Simulation summary

When the reaction HfCp(NMe2)3 → C11H22HfN3* + H* (by C-H scission; HfCp(NMe2)3 = (cyclopentadienyl)tris(dimethylamido)hafnium) at a full inhibitor layer of iodoethane (bound by EtI → C2H4* + I* + ½ H2; 2.5 per nm²) on pristine Ru(0001) (1.57 nm² cell) is calculated with rev-vdW-DF2//r2SCAN+rVV10 (remark: not checked against measurements; a product has no bond to the surface, and might desorb), the reaction energy with the products still adsorbed, referenced to the separated reactants is -0.13 eV.
When the reaction O-H* + Ru(PhEt)(Et-chd) → O-Ru(Et-chd)(PhEt·H)* (Ru(PhEt)(Et-chd) = (1-ethyl-1,4-cyclohexadiene)(ethylbenzene)ruthenium) on amorphous Ta2O5 with 4.7 OH per 100 Å² of surface (1.27 nm² cell) is calculated with optB88-vdW//r2SCAN+rVV10 (remark: not checked against measurements; one patch of a glass that a learned potential made; the path runs on past a lower product; the slab has a lower form), the reaction energy with the products still adsorbed, referenced to the separated reactants is -1.17 eV.